First-principles data

O monomer on monolayer MoTe₂ / r2SCAN+rVV10 (remark: this method missed its lab check on barriers) / hopping diffusion barrier in the easiest direction: 0.954 eV
bond scission in Si₃H₈* to give SiH₃SiH₂* and SiH₃* on Si-terminated NiSi₂(111) with a pre-existing Cl adlayer of 8.7 atoms per nm², cell cross-section 1.15 nm^2 / rev-vdW-DF2 (remark: this method missed its lab check on clean surfaces' barriers; the surface itself rearranges; no saddle, and the path may rise further) / energy of the proposed path's top above the adsorbed reactant: 2.78 eV / energy of the proposed path's top relative to the gas-phase reactant: 2.41 eV
zircon-type ZrSiO₄, phosphorus-hydrogen pair (P(Si)–Hᵢ), charge -2, C1 symmetry, local vibrational mode: the highest of 2, mainly a stretch of P-H / RPBE at r2SCAN's lattice (remark: the structure may be metastable in r2SCAN) / harmonic wavenumber: 2447 cm-1
near-interface O dangling bond bonded to two Hf for a-HfO₂ on 1L-WSe₂, 1.2 Å into the amorphous HfO2 from interface 2, total charge 0, reaction: O-H + H′2 → O-H′ + HH′ / r2SCAN+rVV10 (remark: one path at one site in one model; an end point may not be fully relaxed; not checked against measurements) / reaction energy (final less initial state): 0.00 eV
H₂O on Al/Co-terminated CoAl(110) with 13.2 preadsorbed O atoms/nm², cell cross-section 0.91 nm^2 / RPBE//rev-vdW-DF2 (remark: the same calculation in rev-vdW-DF2 missed its lab check on clean surfaces; the surface itself rearranges; the layer rearranges into a higher form than its reference, and a lower one may exist; may include a further rebuilding of the surface) / adsorption energy (negative if bound): -0.63 eV / change in adsorption energy from the clean surface (positive if weaker): -0.51 eV
gaseous GaH(OMe), name: hydrido(methoxo)gallium / binary-encounter-Bethe (BEB) theory on G0W0 levels//ωB97X-D3(BJ) (remark: not checked against measurements) / electron-impact ionization rate coefficient (Maxwellian electrons, kT = 2 eV): 3.4e-16 m³/s / electron-impact ionization rate coefficient (Maxwellian electrons, kT = 3 eV): 2.2e-15 m³/s / electron-impact ionization rate coefficient (Maxwellian electrons, kT = 5 eV): 1.3e-14 m³/s / electron-impact ionization rate coefficient (Maxwellian electrons, kT = 10 eV): 6.1e-14 m³/s
Pca2₁ HfO₂ with La on 6.25% and Nb on 6.25% of the cation sites, ε = +2% (biaxial), (001) film, Hf₂₈La₂Nb₂O₆₄ SQS supercell, uniform P reversal, spacer and polar layers trading places / r2SCAN+rVV10 (remark: not checked against measurements) / energy of the reversed state relative to the start, with the dopants left in place: -3.2 meV per formula unit / spontaneous polarization (half the charge switched along c): 43.5 μC/cm²
rutile germanium oxide, cadmium-on-germanium substitution, charge 0, spin 1, about D2h symmetry, nucleus: O with 2 Ge at 1.84 Å and 1 Cd at 2.04 Å, 2.04 Å from the atom with the most spin, mean of 2 alike / PBEsol on HSE06 geometries (remark: not a gapped ground state in this method) / isotropic ¹⁷O hyperfine coupling a: -20.8 MHz / axial ¹⁷O hyperfine coupling b (A∥ = a + 2b): -11.3 MHz / quadrupole coupling eQVzz/h of ¹⁷O: 8.13 MHz / net spin on the atom (in its Voronoi cell): 0.141 electrons
4H-SiC (space group P63mc), C on Si's site next to Mg on Si's site, 4H polytype, charge 0, spin 1, on the hexagonal site of Si and the quasi-cubic site of Si, about C1 symmetry, nucleus: Si with 4 C at 1.82 to 1.89 Å, 1.86 Å from the atom with the most spin / DFT-HSE06 (remark: the ground state is unsure) / net spin on the atom (in its Voronoi cell): 0.009 electrons / net s spin on the atom (in its PAW sphere): -0.005 electrons / net p spin on the atom (in its PAW sphere): -0.011 electrons / net d spin on the atom (in its PAW sphere): 0.015 electrons
partially F-terminated AlN(0001) (three F to every four top Al atoms), C atom (in C2H5; bonded to 3 H and C, and to Al of the surface) of reacted ZnEt2 (split into C2H5Zn (on F) and C2H5 (on Al)), at a coverage of 1.00/nm² / HSE06 ΔSCF on r2SCAN+rVV10 geometries (remark: not checked against measurements; the slab has an unscreened polarization field; other products may be lower) / core-level C 1s binding-energy shift (relative to C bonded to 3 H and C in gaseous ZnEt2): 0.52 eV
cubic C (carbon) (space group #227), boron-beryllium pair (B(C)–Be(C)), charge -1, atom: Be with 3 C at 1.60 Å and 1 B at 2.02 Å, part of the defect / HSE06 ΔSCF on r2SCAN geometries (remark: such values missed their lab check, which had only other elements; one k-point can split like atoms by about 0.3 eV) / core-level Be 1s binding-energy shift (relative to Be on C's site at charge -2): 3.15 eV
Mo (space group Im-3m), ordered alloy with Cu on 1 of 16 Mo sites, neutral Mo15Cu cell of symmetry Pm-3m, in tension along [100], other stresses relaxed / DFT-r2SCAN / true tensile stress (at 12.5% tensile strain): 25.1 GPa / true tensile stress (at 13.8% tensile strain): 24.7 GPa / true tensile stress (at 15% tensile strain): 23.9 GPa
Hf₀.₅Zr₀.₅O₂/SiO₂ on a (001)-oriented silicon substrate, Si atom (bonded to 1 O at 1.65 Å and 3 Si at 2.37 to 2.49 Å; 1.3 Å from the defect's centre; 0.4 Å into the Si from the Si/SiO2 interface at the channel's upper face) at an O vacancy (charge 0; 0.1 Å into the amorphous SiO2 from the Si/SiO2 interface at the channel's upper face) in a stack / r2SCAN ΔSCF on HSE06 geometries (remark: atoms' shifts narrowly missed their lab check; one small model of the interface; the frozen core made Si's shifts 12% too large in test molecules) / core-level Si 2p binding-energy shift (relative to the same atom without the defect): -0.64 eV
In-Zn-O in the amorphous phase (In:Zn at. ratio 1:3), O atom (bonded to 3 In; to 3 In and 1 Zn without the defect; 3.76 Å from the defect) at an O vacancy holding two H (charge +2; as one H on metal and a hydroxyl; the missing O was bonded to 1 In and 3 Zn; nearest metals In at 1.9 Å, Zn at 2.2 Å, Zn at 2.2 Å, Zn at 2.3 Å and In at 3.3 Å) / HSE06 on r2SCAN geometries (remark: such values missed their lab check; a learned potential made the glass) / quadrupole coupling C_Q of ¹⁷O: 6.14 MHz
GaN(0001) surface with Cl at three-quarter coverage with respect to the top Ga layer, one impact of a neutral 5 eV H atom, normally incident, aim offset 0.1 Å from the highest Ga atom, line passing Cl (1.8 Å above the top) at 1.78 Å and Cl (1.8 Å above the top) at 1.85 Å, slab 0 K, at peak projectile force / DFT-r2SCAN (remark: not checked against measurements; one trajectory, not a mean) / potential energy (relative to the slab at rest and the projectile far away): 4.71 eV
amorphous In-Ga-Zn oxide (In:Ga:Zn = 10:1:1), O atom (neighbours Ga at 1.85 Å (which has 4 O), Zn at 1.99 Å (4 O), In at 2.17 Å (6 O), In at 2.43 Å (4 O); 3.06 Å from the defect) at an O vacancy holding two H (charge 0; as two H on metals; the missing O was bonded to 3 In and 1 Ga; nearest metals Ga at 1.8 Å, In at 2.3 Å, In at 2.4 Å, In at 2.5 Å and In at 3.6 Å) / DFT-r2SCAN (remark: not checked against measurements; a learned potential made the glass; includes a lasting rearrangement of the glass; with the core hole its sign may differ) / initial-state O 1s binding-energy shift (relative to its element's mean in the defect-free film): 0.10 eV / initial-state O 1s binding-energy shift (relative to the same atom without the defect): -0.49 eV
hydroxylated (1̄11) face of monoclinic-phase HfO₂ bearing 2.3 terminal and 2.3 bridging OH groups per square nanometer, Ta atom (in C12H29N3Ta; bonded to 3 N, and to 2 O of the surface) of the adsorbed product of the step O-H* + Ta(NtBu)(NEt2)3 → O-Ta(NtBu)(NEt2)2* + HNEt2, at a coverage of 0.76/nm² / r2SCAN ΔSCF on r2SCAN+rVV10 geometries (remark: its lab check passed, but had no case like this; its calibration, in a metal, may not carry over; the product may have lower forms; less sure for a transition metal in a compound) / core-level Ta 4f7/2 binding energy (from the vacuum level of the adsorbate-free surface, calibrated to one measured line): 30.03 eV
bixbyite-structure In₂O₃(111) surface hydroxylated with 3.4 bridge-bonded OH per nm², reaction O-H* + (O)2InMe* → (O)3In* + CH4 (later ligand exchange; following O-H* + InMe3 → O-InMe2* + CH4 and then O-H* + O-InMe2* → (O)2InMe* + CH4; the grafted In is bonded to three O of the surface), periodic surface cell, 1.78 nm² / rev-vdW-DF2//r2SCAN+rVV10 (remark: not checked against measurements; charge probably enters the slab's conduction band, so it's sensitive to the k-mesh and method; may be largely strain) / desorption energy of the gaseous product: 0.19 eV
outward diffusion of H at the Si-terminated hexagonal MoSi2(10-11) surface, the most weakly bound atom of an adsorbed layer of 9.8 H atoms/nm² (7 per cell), with the others left on the surface, from its most stable site 2.15 to 4.3 Å deep to that up to 2.15 Å deep / RPBE on rescaled rev-vdW-DF2 geometries (remark: not checked against measurements) / overall barrier (without zero-point energy): 0.39 eV
the reaction Mo(NH)I* → MoI* + NH* on Mo/N-terminated β-Mo2N(001) / RPBE//rev-vdW-DF2 (remark: this method puts whole depositions too far uphill; the program warned about an electronic state) / reaction energy (each species adsorbed separately): 0.75 eV
regular Si-O bond near the interface of HfO2/nitrided SiO2 on Si(001), 1.4 Å into the amorphous SiO2 from interface 2, the first interface of SiO2 with HfO2, total charge 0, reaction: Si-O + H2O → Si-OH + H-O / DFT-r2SCAN (remark: one path at one site in one model; the reactants have a lower arrangement; not checked against measurements) / forward barrier: 1.04 eV / reaction energy (final less initial state): 0.63 eV
reaction cyclo[CCCHCHCH]* → CHCHCCCH* on Co/Si-terminated CoSi(100) precovered with 16.2 Si per nm², cell cross-section 1.17 nm^2 / r2SCAN+rVV10//rev-vdW-DF2 (remark: the same calculation in rev-vdW-DF2 missed its lab check on clean surfaces' barriers; the surface itself rearranges; the layer rearranges into a lower form than its reference; an adsorbed state may be short-lived; the barrier may be far too high, as the path may not begin at the reactant's lowest pose; the layer is metastable; the slab's lower magnetic state isn't used) / reverse activation barrier from the adsorbed product: 1.30 eV
cubic BN (boron nitride) (space group #216), zinc-on-boron substitution, total magnetization (μB): 2 for q = +1, 1 for q = 0 / DFT-r2SCAN (remark: one charge would lose its carrier to a band; the carrier changes its orbital on the way; depends on the cell's size; such barriers missed their lab check, and real ones can be far lower) / classical capture barrier from the configuration-coordinate curves (hole capture at charge 0): 0.07 eV / Marcus capture barrier (hole capture at charge 0): 0.07 eV
IrO(MeCp) adsorbed on Ir(100) / RPBE//rev-vdW-DF2 (remark: the same calculation in rev-vdW-DF2 missed its lab check; an adsorbate's ring lies on the surface, and has nearly left its metal) / formation energy (against Ir(s), CH4(g), H2O(g) and H2(g)): 7.23 eV
quartz (silicon dioxide) (space group #154), zirconium-vacancy pair (Zr(Si)–V(O)), spin state with total moment 0 μB for defect charge +2 and 1 μB for defect charge +1, metastable form of the defect at charge +2 / DFT-HSE06 (remark: one charge is never the lowest (negative U); such values missed their lab check) / relaxation energy (charge +2, from the geometry of charge +1): 3.64 eV / relaxation energy (charge +1, from the geometry of charge +2): 1.54 eV
single-layer GaS stacked on polar single-layer CuBiP₂S₆, √3×√3 supercell stacked on 1×1 with a 30° rotation, lattice mismatch taken up by the polar layer, whose dipole points towards the GaS on its side with Cu / r2SCAN+rVV10 (remark: not checked against measurements) / conduction band offset (GaS's edge minus the polar layer's): -0.077 eV / conduction band edge of GaS relative to the vacuum below the polar layer: -4.081 eV
the reaction Si2Cl6* → 2 SiCl3* on Si-terminated PtSi(011) (axes b < a < c) precovered with 5.7 Cl per nm², 1.58 nm² cell / harmonic transition-state theory on rev-vdW-DF2 (remark: this method missed its lab check on clean surfaces' barriers; the layer rearranges into a higher form than its reference, and a lower one may exist; a lower path, on which other bonds change too, may exist; may be too fast, as any rise to the separated fragments isn't counted) / log10 of the reaction probability per collision from the gas (300 °C, if the layer doesn't block it): -35.1
gaseous SiMe(NH2)3, name: triamino(methyl)silane / binary-encounter-Bethe (BEB) theory on Hartree-Fock orbitals with an ωB97M-V threshold (remark: this method missed its lab check) / peak total electron-impact ionization cross section: 13.5 Å²
rutile stannic oxide (space group #136), zinc-zinc pair (Zn(Sn)–Zn(Sn)), charge -3, spin 1/2, about Cs symmetry, nucleus: Sn with 6 O at 2.00 to 2.08 Å, 4.66 Å from the atom with the most spin / PBEsol on HSE06 geometries (remark: a mean over unlike nuclei or directions; another electronic state than HSE06's; the isotropic part lacks core polarization) / isotropic ¹¹⁹Sn hyperfine coupling a: 14.4 MHz / axial ¹¹⁹Sn hyperfine coupling b (A∥ = a + 2b): -2.90 MHz
[WO(H₃SiO₄)(OH)₂(H₂O)₂](aq), distorted octahedral, doublet, ligand bound by 1 O, protonated at O ×3; ligand, in any protonation state: silicate / B3LYP-D4/C-PCM with no outer waters / O-H bond length of the most positive H: 0.972 Å / zero-point energy: 334.4 kJ/mol / coordination number of W: 6
TiO₂ (anatase, 16 f.u.) with Ti partially replaced by 1 Al and 1 P, most stable configuration found, fully relaxed cell, P1 symmetry, ideal anatase axes with a ≤ b / DFT-PBEsol (remark: the same calculation in r2SCAN+rVV10 missed its lab check; the cell is polar, so this may be a frozen ferroelectric's response) / soft-mode share of the ionic permittivity along a: 0.16 / soft-mode share of the ionic permittivity along c: 0.27
a single Pd adatom at a close-packed step of Al(100) / transition-state theory on PBEsol with r2SCAN+rVV10's prefactor (remark: the same calculation in r2SCAN+rVV10 missed its lab check on barriers) / rate per path of hopping on the terrace (25 °C): 5.3e-09 s⁻¹ / rate per path of hopping on the terrace (100 °C): 7.9e-05 s⁻¹ / rate per path of hopping on the terrace (250 °C): 4.6 s⁻¹ / rate per path of hopping on the terrace (400 °C): 2000 s⁻¹